First-principles data

HISS predicts that a Si dangling bond (backed by two Si and one O) near the interface of HfO2 on Si(001) (0.4 Å into the Si from interface 1, the upper (001) face of Si against HfO2, total charge 0, reaction: Si-F + H2O → Si-OH + HF) (remark: one path at one site in one model; an end point may not be fully relaxed; more than one step, with one saddle converged; not checked against measurements) has a relative energy of the transition structure (zero: neutral passivated defect alone + gaseous H2O) of 0.82 eV.
HISS predicts that a gallium dangling bond back-bonded to three nitrogen atoms near the interface of SiO2 on polar GaN faces (0.7 Å into the GaN from interface 1, the Ga face, (0001), of GaN against SiO2, total charge 0, reaction: among the atoms of Ga-F + H2O, a step that breaks Ga-F, Ga-O and Ga-O and forms Ga-O, Ga-O and Ga-F) (remark: one path at one site in one model; a more direct path may be much lower; not checked against measurements) has a relative energy of the transition structure (zero: neutral passivated defect alone + gaseous H2O) of 0.18 eV.